First-principles data

DFT-HSE06 gives a (110) film of Pd2Au8Ag (about 8 Å thick (on the ordered crystal's own axes), with Hg for the outermost Au) a WF of 4.6 eV. HSE12s+SOC gives the (100) face of tetragonal BaRh2GeP (space group No. 107) (4.0 Å thick layer) a WF of 4.1 eV. DFT-r2SCAN predicts that the (001) face of orthorhombic EuIrSn2 (space group No. 63) (15.0 Å thick layer) has a WF of 4.0 eV. DFT-PBEsol predicts that the (11-20) face of rhombohedral Pt3Ni4 (space group No. 160) (6.6 Å thick layer) has a WF of 4.9 eV. DFT-r2SCAN gives Bi substituting for Te in a sheet of Pt3TeSe5 (1 in 4) (remark: doubtful) a WF of 5.7 eV. DFT (LDA) gives the (110) surface of Mg3AuAg2 (space group P4/mmm) (9.3 Å film) a WF of 3.9 eV. r²SCAN+D3(BJ)-ATM gives the (010) face of orthorhombic Nb11Mo (space group No. 65) (13.8 Å thick layer) a WF of 4.6 eV. DFT-HSE06 gives the (100) face of orthorhombic HfRhAl (space group No. 62) (12.6 Å thick layer) a WF of 3.2 eV. AM05 predicts that the (010) face of monoclinic Ni3Si4 (space group No. 12) (3.6 Å thick layer) has a WF of 4.6 eV. DFT-PBEsol predicts that a (010) film of Ta2NbP (about 14 Å thick (on the ordered crystal's own axes), with Mo for the outermost Nb) has a WF of 4.7 eV. HSE12 gives the (110) surface of Cr8Ru (space group I4/mmm) (12.1 Å film) a WF of 4.9 eV. DFT-HSE06 predicts that the (001) face of orthorhombic Pd4Ag (space group No. 71) (13.8 Å thick layer) has a WF of 5.1 eV. DFT-PBEsol predicts that the (010) face of monoclinic Y5HfP6 (space group No. 12) (17.6 Å thick layer) has a WF of 3.4 eV. DFT-PBEsol predicts that the (100) face of orthorhombic Sr2Cu3O5 (space group No. 65) (7.8 Å thick layer) has a WF of 4.3 eV. DFT (LDA) predicts that a thin (0001)-oriented layer of BaSn3 (thickness ≈ 8 Å, Ge substituted for the outermost Sn) (remark: doubtful) has a WF of 3.1 eV. DFT-r2SCAN gives the (100) face of tetragonal SrRuRhP2 (space group No. 119) (3.9 Å thick layer) a WF of 4.5 eV. DFT-r2SCAN predicts that the (100) face of tetragonal BaAu2Sn2 (space group No. 129) (7.1 Å thick layer) has a WF of 3.8 eV. DFT-HSE06 predicts that the (001) face of orthorhombic MgY6Ru5 (space group No. 71) (21.6 Å thick layer) has a WF of 3.4 eV. vdW-DF-C09 gives the (110) face of Heusler ZrNi2In (8.8 Å thick layer) a WF of 3.8 eV. mBEEF predicts that the (110) face of cubic HfFePtAl (space group No. 216) (10.9 Å thick layer) has a WF of 4.5 eV. DFT-r2SCAN gives the (11-20) face of hexagonal VMoN2 (space group No. 187) (5.6 Å thick layer) a WF of 4.4 eV. DFT-r2SCAN gives the (100) face of orthorhombic Ni3B (space group No. 63) (6.8 Å thick layer) a WF of 4.8 eV. DFT-PBEsol predicts that a two-dimensional crystal of PuCl3 has a WF of 5.5 eV. DFT-HSE06 gives a two-dimensional crystal of monoclinic MnGeSe4 (space group No. 10) (2-layer stack) a WF of 5.7 eV. DFT-PBEsol gives the (100) face of tetragonal BaAg2Al2 (space group No. 129) (6.9 Å thick layer) a WF of 3.2 eV. DFT-HSE06 predicts that the (10-10) face of hexagonal Hf6CuTe2 (space group No. 189) (13.0 Å thick layer) has a WF of 3.7 eV. DFT-r2SCAN predicts that the (100) face of tetragonal BaNiSi (space group No. 129) (10.0 Å thick layer) has a WF of 2.7 eV. r²SCAN+rVV10 predicts that the (001) face of tetragonal HfTaSi (space group No. 139) (14.5 Å thick layer) has a WF of 3.3 eV. DFT-r2SCAN gives the (10-10) face of hexagonal HfPtAl (space group No. 189) (6.1 Å thick layer) a WF of 4.0 eV. DFT-PBEsol predicts that the (100) surface of Ta2NbSi2 (space group P4/mbm) (13.4 Å film) has a WF of 4.5 eV. DFT-r2SCAN gives the (100) face of tetragonal CaAg2Zn2 (space group No. 139) (8.2 Å thick layer) a WF of 3.8 eV. HSE03 gives a thin (110)-oriented layer of GaO (thickness ≈ 9 Å, In substituted for the outermost Ga) (remark: doubtful: this k-mesh is coarse for a metal) a WF of 4.8 eV.